Task: estimate the r2SCAN result for Ti-segregated Mo(001)/TiN(001) coincidence interface (most open Mo site, solute density 1/0.79 nm⁻², coincidence cell 8:9, twist 45°, ε(TiN) = -0.7%, -0.7%) (remark: not checked against measurements; an idealized interface, with no sites tried inside the TiN).
Answer: segregation energy from substitutional solution in bulk molybdenum (negative when the solute is bound) -0.25 eV

Q: What does RPBE give for indium solute at the Σ9 (114)[1-10] coincidence-site-lattice symmetric tilt boundary in bcc molybdenum (1 solute atom per 0.84 nm²) (remark: the same calculation in r2SCAN missed its lab check)?
A: The solute segregation energy to the lowest-energy site from a substitutional site in bulk Mo (negative if bound) is -1.44 eV.

Q: What does PBEsol give for Cl at the coincidence interface of Mo(110) with β-Si3N4(0001) (one solute atom per 1.05 nm², matched at 15:2 surface cells, rotated by 19.5°, Si3N4 strained by 3.6% and 1.5%) (remark: not checked against measurements; an idealized interface, with no sites tried inside the Si3N4)?
A: The solute segregation energy to the lowest-energy site from a substitutional site in bulk Mo (negative if bound) is -2.95 eV.

Q: What does r2SCAN give for Nb segregated to the coincidence interface between Mo(110) and Ru(0001) (substituting on the most compressed Mo site, one solute atom per 1.05 nm², matched at 15:16 surface cells, rotated by 24.7°, Ru strained by 3% and 0.9%) (remark: not checked against measurements; an idealized interface, with no sites tried inside the Ru)?
A: The segregation energy from substitutional solution in bulk molybdenum (negative when the solute is bound) is 0.03 eV.